DFT results

Task: estimate the HSE result for Ni_In in InSb (remark: a further charge may be stable; this method missed its lab check).
Answer: highest stable charge 0.00 e and lowest stable charge -1 e

Q: What does DD-RSH-CAM give for C_i in HfSiO4 in I41/amd (remark: a lower state may be missing; this method missed its lab check)?
A: The highest stable charge is 4 e and the lowest stable charge is -2 e.

Task: estimate the r2SCAN+rVV10 with HSE06 band edges result for Ge_Mo in molybdenite (MoS2) in P63/mmc.
Answer: highest stable charge 0.00 e and lowest stable charge -2 e

Task: estimate the DD-RSH-CAM result for B on Ge's site in α-GeSe in Pnma (remark: this method missed its lab check).
Answer: highest stable charge 1 e and lowest stable charge -1 e

Task: estimate the r2SCAN with HSE06 band edges result for Ni_Ti in tetragonal perovskite BaTiO3 (remark: the perfect host is probably unstable at 0 K; a further charge may be stable; this method missed its lab check).
Answer: highest stable charge 0.00 e and lowest stable charge -2 e

Task: estimate the DD-RSH-CAM result for W_Si in 3C-SiC in F-43m.
Answer: highest stable charge 2 e and lowest stable charge 0.00 e

Task: estimate the HSE result for yttrium atom replacing molybdenum in a free-standing 2H-MoTe2 monolayer.
Answer: highest stable charge 0.00 e and lowest stable charge -2 e

Task: estimate the DD-RSH-CAM result for Ti on Mg's site in MgO in Fm-3m (remark: this method missed its lab check).
Answer: highest stable charge 2 e

Q: What does DD-RSH-CAM give for Zr_Al in AlN (remark: this method missed its lab check)?
A: The highest stable charge is 1 e and the lowest stable charge is -1 e.

Q: What does HSE give for Mg_i in cubic SrTiO3 in Pm-3m (remark: a lower state may be missing; a further charge may be stable; this method missed its lab check)?
A: The highest stable charge is 2 e and the lowest stable charge is 0.00 e.

Q: What does r2SCAN+rVV10 with HSE06 band edges give for interstitial Cu in In3AlAs4 in P-43m (an ordered alloy) (remark: a lower state may be missing)?
A: The highest stable charge is 1 e and the lowest stable charge is 0.00 e.

Task: estimate the DD-RSH-CAM result for Cl_i in GeAsSe in Pnna (remark: a lower state may be missing; this method missed its lab check).
Answer: highest stable charge 1 e and lowest stable charge -1 e